DFT results

SOGGA run on Pb2Sn2S3Se (10-10) (R-3m), 3.6 Å film (remark: doubtful: it includes the strain energy of another functional's geometry) finished: surface formation energy = 0.47 J/m2
DFT (PBEsol) run on Sc2VAlO6 (R3) finished: bulk modulus = 199 GPa
DFT (PBEsol) run on Ga3Al3As2Sb4 (Pmm2), C at the As position, 1 in 8 (remark: doubtful) finished: substitution energy = 2.20 eV
DFT (r2SCAN) run on BaCaZn (010) (C2/m), 8.9 Å film finished: surface formation energy = 0.45 J/m2
DFT (PBEsol) run on SnGe5Si8 (Cm), neutral Si vacancy (site 7 of 8), 28-atom cell, from the pure elements finished: defect formation enthalpy ΔH_f = 2.42 eV
hybrid DFT (HSE06) run on In5Al2SiSb6 (P1), close pair (remark: doubtful) finished: computed largest spacing between adjacent energy levels near the Fermi level = 0.740 eV
r²SCAN+SOC run on BaYZn2Ge2 (11-20) (P-3m1), 4.2 Å film finished: work function φ = 3.21 eV
DFT (r2SCAN) run on YPt2Ni3 (P6/mmm), Lu substituting for Y, 1 in 6 (remark: doubtful) finished: DOS spin polarization near E_F = -41.74 %, M_tot per cell = 11.23 Bohr magnetons, highest spin moment of any atom = 0.636 Bohr magnetons